## La2Ni4CuP3 (P-4m2)
DFT (r2SCAN) results
reflectance at 450 nm: 43 %
reflectance at 550 nm: 44 %
reflectance at 633 nm: 47 %
reflectance at 650 nm: 47 %

## Ga2Au2La (I4/mmm)
DFT (r2SCAN) results
mean Bader effective charge Q_B of La: 1.68 e
mean Bader effective charge Q_B of Au: -1.20 e
mean Bader effective charge Q_B of Ga: 0.36 e

## Mg4Ta3NbN8 (R-3m)
hybrid DFT (HSE06) results
bandgap calculated with spin–orbit coupling (SOC): 0.00 eV

## Ir6Ta7B8 (P6/m)
DFT (r2SCAN) results
real part of the dielectric function at 633 nm: 0.09
Im(ε) at 633 nm: 27

## Tl4Ba3Sb4 (Immm)
r²SCAN+rVV10 results
E_F-referenced center of mass of the occupied Sb 5s partial DOS: -8.69 eV
5p-projected electron count per Sb site in the occupied bands: 3.9
E_F-referenced center of mass of the occupied Sb 5p partial DOS: -1.95 eV

## WCl4 (P-1)
r²SCAN+U+rVV10 results
elastic tensor component C24: 1.5 GPa
elastic tensor component C25: -0.4 GPa
elastic tensor component C26: 10.5 GPa
elastic tensor component C34: -1.0 GPa
elastic tensor component C35: 1.5 GPa
elastic tensor component C36: 0.7 GPa

## FeSi3 (P21/m)
DFT (r2SCAN) results
nearest-neighbour Fe–Si distance: 2.24 Å

## CdLa2BaO5 (I4/mcm)
r²SCAN shifted to the HSE06 gap results
zero-frequency electronic refractive index: 2.05
electronic contribution to the dielectric constant: 4.22
refractive index at 589 nm: 2.10
optical anisotropy Δn in the long-wavelength limit: 0.006
Δn at 589 nm: 0.007
ν_d: 32

## LuNaP2Se6 (P-31c)
r²SCAN+rVV10 results
V/N: 25.9 Å3/atom

## InAlF6 (C2/m)
r²SCAN+rVV10 shifted to the HSE06 gap results
refractive index n_b at 589 nm: 1.44
refractive index at 33° from [001] at a wavelength of 589 nm: 1.46
index of refraction at 589 nm along a principal axis tilted 46° from a: 1.49

## SnIn12Mg7 (R-3)
DFT (r2SCAN) results
5p-projected electron count per Sn site in the occupied bands: 3.2
E_F-referenced center of mass of the occupied Sn 5p partial DOS: -2.92 eV

## Bi2Ba3O7 (I4/mmm)
hybrid DFT (HSE06) results
bandgap calculated with spin–orbit coupling (SOC): 0.00 eV

## Th2NaK3Se6 (C2/m)
r²SCAN+rVV10 results
calculated energy band gap: 2.10 eV

## Mo4EuRb5O16 (P2/m)
r²SCAN shifted to the HSE06 gap results
refractive index n_b at 589 nm: 1.79
RI at 589 nm (almost normal to the bc plane): 1.81
refractive index at 4° from [001] at a wavelength of 589 nm: 1.83

## RhYTeO6 (P-31c)
hybrid DFT (HSE06) results
calculated energy band gap: 4.08 eV

## Sn2Ni2Zr (P4/nmm)
hybrid DFT (HSE06) results
calculated energy band gap: 0.00 eV

## Ga2CoSr (Cmcm)
DFT (r2SCAN) results
ρλ along the worst axis: 41.0 ×10⁻¹⁶ Ω m²

## Al4Mn13Sb2Si2O28 (C2/m)
r²SCAN+U results
electron effective mass m*: 0.40 mₑ

## Ga2Fe3Y (P6/mmm)
DFT (r2SCAN) results
4d-projected electron count per Y site in the occupied bands: 2.2
E_F-referenced center of mass of the occupied Y 4d partial DOS: -2.25 eV
3d-projected electron count per Fe site in the occupied bands: 6.7
E_F-referenced center of mass of the occupied Fe 3d partial DOS: -2.33 eV
4s-projected electron count per Ga site in the occupied bands: 1.2
E_F-referenced center of mass of the occupied Ga 4s partial DOS: -7.03 eV

## AgCu4Mg5 (P4/mmm)
DFT (r2SCAN) results
absorption cross section per particle volume (C_abs/V) for a small sphere immersed in water, 400 to 700 nm: 11 μm²/μm³
absorption cross section per particle volume (C_abs/V) for a small sphere immersed in water, 700 to 1350 nm: 3.0 μm²/μm³

## Sn3MnBa4O12 (Im-3m)
r²SCAN+U results
ΔE_f: -2.51 eV per atom

## Sr8RhAu2 (C2/m)
DFT (r2SCAN) results
ΔE_f: -0.39 eV per atom

## NaAsTeO6 (P-31c)
DFT (r2SCAN) results
principal component of the electric field gradient at the sodium site: -0.46 ×10²¹ V/m²
Na quadrupolar asymmetry parameter η_Q: 0.00
Na NQCC (absolute value): 1.17 MHz
frequency of the uppermost Na NQR line: 0.585 MHz
principal component of the electric field gradient at the arsenic site: 1.52 ×10²¹ V/m²
As quadrupolar asymmetry parameter η_Q: 0.00

## Ta2Y3N6 (I4/mmm)
DFT (r2SCAN) results
mean Bader effective charge Q_B of Y: 2.03 e
mean Bader effective charge Q_B of Ta: 2.35 e
mean Bader effective charge Q_B of N: -1.80 e